With DFT (r2SCAN), we obtain for the point defect Hᵢ in cuprite (cuprous oxide) (net charge +1 e) (remark: such values missed their lab check, which had only other elements) a Cu 2p ΔBE (initial state, defective minus perfect crystal, 2-atom average at 3.5 Å from the defect center) of 0.40 eV, a Cu 2p XPS binding energy shift from the pristine host (initial-state approximation, one atom 3.9 Å away from the defect center) of 0.55 eV, a Cu 2p XPS binding energy shift from the pristine host (initial-state approximation, one atom 4.9 Å away from the defect center) of 0.55 eV and a Cu 2p XPS binding energy shift from the pristine host (initial-state approximation, one atom 5.6 Å away from the defect center) of 0.55 eV.